DFT results

Compound; Symmetry; Theory; Highest zone-centre vibration of the computed cell [cm⁻¹]
BeMg3Te4; P-43m; PBEsol; 407.8